First-principles data

HSE06 gives interstitial N in diamond cubic Si (Fd-3m) (charge 0, spin 1/2, about Cs symmetry, nucleus: Si with 4 Si at 2.29 to 2.36 Å, 2.29 Å from the atom with the most spin, mean of 2 alike) (remark: the isotropic part lacks core polarization) a ²⁹Si Fermi contact term of -13.2 MHz and a silicon-29 dipolar hyperfine coupling constant (A∥ − A_iso)/2 of -1.40 MHz.

r2SCAN + harmonic transition-state theory predicts that a Si DB backed by three Si atoms near the Si(001)/Si2N2O interface (1.0 Å into the Si from interface 2, total charge -1, reaction: Si-H + H in a bond of the channel → bare Si + H2) (remark: one path at one site in one model; the bonds that change differ from those named; the products have a lower arrangement; only H's modes are counted, with one too many at the saddle; no tunnelling; the same calculation in HSE06 missed its lab check) has a factor by which the reverse reaction is faster with hydrogen than with deuterium at 125 °C of 1.7 and a factor by which the reverse reaction is faster with hydrogen than with deuterium at 400 °C of 1.5.

r²SCAN predicts that V_O near the orthorhombic Hf0.5Zr0.5O2(100)/amorphous SiO2 interface (5.8 Å into the amorphous SiO2 from interface 2, at a site bonded to 2 Si) (remark: one site in one model; the same calculation in HSE06 missed its lab check) has an effective correlation energy U for defect charge q = +1 of -0.21 eV.

RPBE//rev-vdW-DF2 gives the reaction cyclo[C(CH)CHCHCHCH]* → cyclo[CCHCHCHCH]* + CH* on Ni-terminated δ-Ni2Si(100) (axes b < a < c) an Ea from the adsorbed reactant of 2.08 eV.

LAK on r2SCAN geometries gives an In atom (bonded to 5 O at 2.06 to 2.38 Å) in a-InGaZnO (In:Ga:Zn = 3:1:1) (defect-free, quenched sample 1) (remark: such values missed their lab check, which had only other elements; a learned potential made the glass) a ¹¹⁵In quadrupolar coupling constant C_Q of 218 MHz.

optB88-vdW//rev-vdW-DF2 predicts that CH2C(ads) → CHC(ads) + H(ads) on Al3Sc(111) with mixed Al/Sc termination (remark: not checked against measurements) has a ΔE_rxn (species adsorbed separately) of 0.19 eV.

HSE06 on r2SCAN+rVV10 geometries gives polar orthorhombic (Pca21) Hf0.5Zr0.5O2 with Si on 6.25% of the cation sites ((111) film at -2% biaxial strain, one quasi-random Hf15Zr15Si2O64 cell, uniform polarization reversal through the tetragonal structure) (remark: the tetragonal structure is distorted) a theoretical Eg (at the transition state) of 5.62 eV.

optB88-vdW//rev-vdW-DF2 predicts that Al(C2H5)Cl_ads → Al(C2H5)_ads + Cl_ads on aluminum-terminated theta-phase CuAl2(001) (remark: this method puts whole depositions too far uphill) has a ΔE_rxn (species adsorbed separately) of 0.32 eV.

CCSD(T)//ωB97X-D3(BJ) predicts that the SiH3⁺ + Bi + 2e⁻ fragmentation channel of gas-phase Bi(SiH3) under electron ionization (remark: not checked against measurements) has a thermochemical onset at 0 K of 9.94 eV.

transition-state theory on optB88-vdW//r2SCAN+rVV10 gives the reaction Ru(dmbd)(CO)3 → RuC9H10O3(NH2)* (in which the surface's Si-N bond parts, with what it took from the surface in brackets; Ru(dmbd)(CO)3 = tricarbonyl(2,3-dimethylbutadiene)ruthenium) at a full inhibitor layer of butanal (bound by butanal → C4H8O*; 0.9 per nm²) on amorphous Si3N4 with 4.3 NH2 and 4.3 NH per nm² (1.16 nm² cell, gas at 10 Pa) (remark: not checked against measurements; its edge-sharing tetrahedra may be unusually reactive; one patch of a glass that a learned potential made; the slab has a lower form; with estimated vibrations) a decadic logarithm of the rate coefficient in s⁻¹ for reaction out of the adsorbed state at 250 °C of -2.2.

RPBE + transition-state theory with r2SCAN vibrations gives aluminum–molybdenum divacancy in intermetallic Al5Mo (No. 167) (remark: the same calculation in r2SCAN missed its lab check on diffusion in compounds; a lower path may exist) a log10 D_defect (cm²/s) at 300 °C, in-plane (⊥ c) of -30.1.

rev-vdW-DF2 on r2SCAN+rVV10 geometries predicts that In adatom on a free-standing 1H-WSe2 monolayer with a nearest-neighbour Se divacancy in the top layer (remark: the same calculation in r2SCAN+rVV10 missed its lab check) has an adsorption energy at the most stable site, relative to the isolated atom (positive = bound) of 2.17 eV, an energy at the penetration transition state, referenced to the free atom of 2.52 eV, a ΔE at the most stable site, relative to an adatom on the defect-free sheet of -1.45 eV and a saddle-point energy for permeation through the sheet, relative to an adatom on the pristine sheet of 3.24 eV.

G₀W₀@r2SCAN + r2SCAN+rVV10 relaxation energies predicts that C on S's site in wurtzite CdS (P63mc) (remark: a charge may not be stable; not converged with the cell's size; not checked against measurements) has a double acceptor level (1-/2-) above Ev of 2.26 eV.

ωB97M-V/C-PCM//B3LYP-D4 predicts that the aqueous cleavage of the Si-N bond of SiH(NH2)2-NHSiH3 (a cluster model of hydrogen-rich nitride or polysilazane) by HF2⁻ (3 further explicit waters, etchant at 1 mol/L, associative path) (remark: this method missed its lab check) has a reactant-complex free energy at 25 °C, referenced to the free reactants of 36.2 kJ/mol, a ΔG‡(TS1) vs. separated reactants (Si–F formation, 25 °C) of 52.6 kJ/mol, a free energy of intermediate 1 (adduct) at 25 °C with respect to the separated reactants of -23.0 kJ/mol, a ΔG of TS2 vs. separated reactants (Si–F formation, 25 °C) of 41.4 kJ/mol, a Gibbs free energy change from the separated reactants to the second intermediate, an adduct, at 25 °C of 10.9 kJ/mol and a TS3 free energy referenced to the free reactants (H transfer, 25 °C) of 34.5 kJ/mol.

ωB97M-V//PBE0-D3(BJ) predicts that the gas-phase reaction CuCl(SMe2) → CuCl + Me2S (remark: this method missed its lab check) has a reaction enthalpy for bond cleavage at 298 K of 161.9 kJ/mol, a free energy change ΔG for the reaction at 298 K, 1 bar of 120 kJ/mol, a free energy change ΔG for the reaction at 500 K, 1 bar of 90 kJ/mol and a free energy change ΔG for the reaction at 700 K, 1 bar of 61 kJ/mol.

PBE0-D3(BJ) predicts that the gas-phase reaction VO(OtBu)3 → VO(OtBu)2 + OtBu has a V-O bond length to the leaving ligand in the reactant of 1.752 Å, a Σ(Wiberg-Mayer bond orders) to the leaving ligand of 0.95, a relaxed force constant of the bond that breaks of 401 N/m, an atoms-in-molecules (AIM) charge on the leaving ligand in the reactant of -0.49 e and an unrelaxed electronic dissociation energy of 393 kJ/mol.

harmonic transition-state theory on rev-vdW-DF2 gives the reaction Pt(CH3)2(cod)* → Pt(CH3)(cod)* + CH3* on Si-terminated PtSi(011) (axes b < a < c) (cod: 1,5-cyclooctadiene) (remark: this method missed its lab check on barriers; it probably has a faster way to split; DFT didn't follow the whole path) a log10 of the forward rate constant in s⁻¹ at 200 °C of 8.4, a log10 of the forward rate constant in s⁻¹ at 300 °C of 9.2, a log10 of the forward rate constant in s⁻¹ at 400 °C of 9.7, a common logarithm of the rate constant of the back reaction in s⁻¹ per site, at 300 °C and unit coverages of -3.5 and a log10 γ at 300 °C, γ = reaction probability per gas-surface collision of 0.0.

RPBE//rev-vdW-DF2 gives the reaction AlCl3* → AlCl2* + Cl* on Al/Rh-terminated RhAl(110) (remark: this method puts whole depositions too far uphill) a ΔE_rxn (species adsorbed separately) of -0.13 eV.

LAK on r2SCAN geometries gives a Zn atom (neighbours O at 1.87, 1.87, 2.07 and 2.08 Å; H at 1.85 Å; nearest metal Zn at 2.81 Å; 1.85 Å from the defect) at interstitial H (charge 0; as H on metal; nearest metals Zn at 1.7 Å, Zn at 1.9 Å, In at 2.7 Å, Ga at 2.9 Å and Ga at 3.1 Å) in melt-quenched amorphous InGaZnO4 (quench rate 270 K/ps) (remark: a learned potential made the glass; the structure isn't a minimum in HSE06; this form is never the stable one in HSE06) an integrated s spin density within the atom's PAW sphere of -0.012 electrons, a p component of the local spin magnetization in the PAW sphere of -0.009 electrons and a d-orbital spin population in the atom's PAW sphere of 0.106 electrons.

PBEsol + a wind-force scattering model predicts that the jump of one host Si atom into a neighboring Si vacancy in Mo5Si3 (I4/mcm) (3.33 Å jump with fractional vector 0.17, -0.17, -0.5, from the 8h Si site to an equivalent one) (remark: the same calculation in r2SCAN missed its lab check; the calculated sign isn't robust; its sign is often wrong in transition metals) has an electromigration wind-force coefficient K, Z*_wind × ρ, with j parallel to the jump vector (negative = force in the direction of electron flow) of -33 micro-ohm cm.

scalar-relativistic LDA predicts that an isolated neutral P–Cd atom pair (lowest electronic state found, classical scattering by the repulsive part of the potential, by centre-of-mass energy) (remark: not checked against measurements) has a diffusion cross-section Q⁽¹⁾ at E = 100 eV of 3.77 Å², a diffusion cross-section Q⁽¹⁾ at E = 300 eV of 2.34 Å², a diffusion cross-section Q⁽¹⁾ at E = 1000 eV of 1.22 Å² and a diffusion cross-section Q⁽¹⁾ at E = 3000 eV of 0.589 Å².

harmonic transition-state theory on rev-vdW-DF2 predicts that the surface step N(CH3)2* + O* → CH3NCH2* + OH* on the (110) face of molybdenum (remark: this method missed its lab check on barriers; a lower path, on which other bonds change too, may exist) has a log10 of the forward rate coefficient in s⁻¹ per surface site at 200 °C, for unit coverages of the reactants of -0.6, a log10 of the forward rate coefficient in s⁻¹ per surface site at 300 °C, for unit coverages of the reactants of 1.7, a log10 of the forward rate coefficient in s⁻¹ per surface site at 400 °C, for unit coverages of the reactants of 3.3 and a common logarithm of the rate constant of the back reaction in s⁻¹ per site, at 300 °C and unit coverages of 4.4.

HSE06+rVV10 on r2SCAN+rVV10 geometries gives one Na atom on free-standing monolayer 1H-MoS2 with Re in place of one Mo (where it lands, in a periodic sheet of 81 atoms) an ε_HOMO relative to E_vac on the atom's side of -4.21 eV and a LUMO energy relative to the vacuum level on the atom's side of -3.47 eV.

DD-RSH-CAM gives substitutional Ir on the Al site in w-AlN a zero-phonon transition energy for hole capture by the q = -1 defect of 3.60 eV, a reorganisation energy λ for hole capture by a centre of charge -1 of 0.88 eV, a mean phonon energy ħω for hole capture at q = -1 of 70 meV, a Huang–Rhys factor S (lower bound, hole capture, q = -1) of 12.5, a classical nonradiative hole-trapping barrier (defect charge -1 before capture) of 2.11 eV and a peak photon energy emitted if hole capture by the -1 charge state is radiative of 2.72 eV.

PBE0-D3(BJ) gives gaseous Zn(SiMe3)Cl a permanent dipole moment of 3.70 D, a HOMO level of -7.41 eV, a theoretical HOMO/LUMO gap, ΔEH-L of 6.60 eV, a zero-point vibrational energy of 295.8 kJ/mol, a S° at T = 298 K of 417 J/(mol K) and a harmonic ν̃ of the most intense IR band of 862 cm^-1.

LDA on r2SCAN+rVV10 geometries predicts that a slab model of the antipolar orthorhombic Pbca ZrO2 (010) surface (free-standing, 6 cation layers) (indexed on a 10.1 × 5.3 × 5.1 Å cell, bare) (remark: not checked against measurements) has a γ_surf (mean of both faces) of 1.80 J/m^2, a total energy relative to the bulk m-phase (P21/c) of 505.4 meV per cation, a parent bulk phase energy with the monoclinic (P21/c) bulk set to zero of 26.4 meV per cation and an abs(E_vac(top face) − E_vac(bottom face)) of 0.00 eV.

r²SCAN gives an In atom (with a share of the trapped electrons; neighbours O at 2.08, 2.13 and 2.17 Å; nearest metal In at 2.84 Å; 1.72 Å from the defect) at an O vacancy (charge 0; the missing O was bonded to 2 In and 2 Zn; nearest metals In at 1.7 Å, In at 2.2 Å, Zn at 2.2 Å, Zn at 2.6 Å and In at 3.4 Å) in a-InGaZnO (In:Ga:Zn = 4:2:3) (remark: such values missed their lab check, which had only other elements; a learned potential made the glass) a ¹¹⁵In quadrupolar coupling constant C_Q of -204 MHz and an electric-field-gradient (EFG) asymmetry η of 0.55.

r2SCAN+rVV10 gives polar orthorhombic (Pca21) Hf0.5Zr0.5O2 with Mg on 3.12% of the cation sites and compensating vacancies on 1.56% of the O sites ((111) film at -3% biaxial strain, one quasi-random Zr16Hf15MgO63 cell, uniform polarization reversal with the polar and spacer layers swapping roles) (remark: not checked against measurements) an energy barrier to polarisation reversal, ΔEb of 37.5 meV per formula unit, an energy difference between the reversed and initial states at fixed dopant positions of 29.8 meV per formula unit, a spontaneous polarization Ps (half the switched charge along c) of 54.8 μC/cm² and an OOP spontaneous polarization of 33.1 μC/cm².

r2SCAN+rVV10 gives the reaction [C5H7N2]* + Ru(tmm)(CO)3 → [C5H7N2]Ru(tmm)(CO)2* + CO (Ru(tmm)(CO)3 = tricarbonyl(trimethylenemethane)ruthenium) at a full inhibitor layer of 1,3-dimethylimidazol-2-ylidene (bound by IMe → C5H7N2* + ½ H2; 3.8 per nm²), less one molecule per cell, on bare Ru(0001) (1.57 nm² cell) (remark: not checked against measurements) an energy change of reaction from isolated reactants to adsorbed products of -0.22 eV and a reaction energy to the fully separated products, referenced to the separated reactants of 1.19 eV.

HSE06+rVV10 on r2SCAN+rVV10 geometries predicts that a lone Ni atom on free-standing graphene with a single C vacancy, strained by +2% biaxially (remark: the same calculation in r2SCAN+rVV10 missed its lab check) has an adsorption energy at the most stable site, relative to the isolated atom (positive = bound) of 6.37 eV, an energy at the penetration transition state, referenced to the free atom of -4.65 eV, a ΔE at the most stable site, relative to an adatom on the defect-free sheet of -5.58 eV and a saddle-point energy for permeation through the sheet, relative to an adatom on the pristine sheet of -3.87 eV.

r2SCAN+rVV10 gives GaN(0001) with 75% of the surface Ga atoms terminated by OH and 25% by H2O, after adsorption of 5.7 HCl/nm² (1.05 nm² cell) (remark: a rebuilt layer, which a real surface needn't reach; the polar slab has an unscreened field; the starting surface has a lower form) a mean Bader charge per added chlorine atom bonded to 1 Ga of -0.64 e and an average Cl–Ga bond length of added Cl bonded to 1 Ga of 2.203 Å.

B2GP-PLYP-D3(BJ)//ωB97X-D3(BJ) gives the gas-phase DI channel e⁻ + WHF2 → 2e⁻ + WF2⁺ + H (remark: not checked against measurements; a ground state's spin is unsure) a thermochemical onset at 0 K of 11.00 eV.